{"formula": "Sc4PS3", "sg": "I4/mmm", "case": "face: (1 0 0)", "xc": "r2SCAN", "surface energy of the lowest termination of (100) [J/m²]": 0.71, "work function of the lowest termination of (100) [eV]": 2.86}
{"formula": "GaNiSn", "sg": "F-43m", "case": "face: (1 0 0)", "xc": "r2SCAN", "surface energy of the lowest termination of (100) [J/m²]": 0.64, "work function of the lowest termination of (100) [eV]": 4.47}
{"formula": "Zr5Ga3C", "sg": "P63/mcm", "case": "face: (1 0 0)", "xc": "r2SCAN", "surface energy of the lowest termination of (100) [J/m²]": 1.70, "work function of the lowest termination of (100) [eV]": 4.68}
{"formula": "ZrPdSb", "sg": "F-43m", "case": "face: (1 0 0)", "xc": "r2SCAN", "surface energy of the lowest termination of (100) [J/m²]": 0.78, "work function of the lowest termination of (100) [eV]": 4.19}